DFT results

SnGeS2 in Pmn21 by LDA (VWN) => conduction-band effective mass 0.35 m_0
Ga2Te2ClI, sheet, +1.5% biaxial strain in its plane by DFT (PBEsol) (remark: doubtful: the k-points may have missed a band edge, or a crossing of bands) => conduction-band effective mass 0.32 m_0
SnGe4SeTe4 in R3m by rVV10 => conduction-band effective mass 0.24 m_0
AlIn2GaN4 in Cm, +1.5% shear strain between [010] and [100] by DFT (PBE) => conduction-band effective mass 0.10 m_0
Ag2PbO2 (silver plumbite) in C2/c, #15 by WC => conduction-band effective mass 0.44 m_0
BaTiS2H2 in Pmm2, #25, on the lattice of BaTiSe2H2 by GLLB-SC (remark: doubtful) => conduction-band effective mass 1.07 m_0
ordered W0.5Mo0.5S0.75Se1.25 in P3m1, #156, -3% biaxial strain in the (0001) plane by PBE+D3(BJ) => conduction-band effective mass 0.46 m_0
ordered ZnS0.5Se0.5 in P3m1, #156, +2% biaxial strain in the (0001) plane by mBJ => conduction-band effective mass 0.24 m_0
omeiite (OsAs2) in Pnnm, #58, +1% biaxial strain in the (010) plane by DFT (PBEsol) => conduction-band effective mass 0.30 m_0
ScNbO4 (scandium orthoniobate) in Cmmm, #65, +3.6% shear strain between [100] and [001] by DFT (PBE) => conduction-band effective mass 0.84 m_0
SnGeSi2O8 in Cmm2, -2% biaxial strain in the (001) plane by r2SCAN meta-GGA => conduction-band effective mass 0.34 m_0
HfTiS6, sheet, -2% biaxial strain in its plane by DFT (PBE) (remark: doubtful: the gap is so narrow that the bands may be inverted) => conduction-band effective mass 0.49 m_0
Zr3TeSe3S2 in R3, #146 by DFT (PBE) (remark: doubtful: the gap is so narrow that the bands may be inverted) => conduction-band effective mass 0.44 m_0
Sc3Y2Al3N8 in Cm, -1.6% biaxial strain in the (010) plane by r2SCAN meta-GGA => conduction-band effective mass 0.44 m_0
Ca2NiWO6 in Fm-3m by DFT (PBEsol) (remark: doubtful) => conduction-band effective mass 0.64 m_0
TiO2 in P42/nmc, on the lattice of HfO2 by DFT (PBEsol) => conduction-band effective mass 0.68 m_0; vs experiment: unstrained TiO2 (anatase, I41/amd): electron mass 1 m_e (approximate)